Calculated properties

DFT (LDA) predicts that YSc3In2P3N3 [C2/m] (remark: doubtful: it includes the strain energy of another functional's geometry) has an energy of mixing from YSc3In2N6 and YSc3In2P6 in the C2/m structure of 241.6 meV/atom.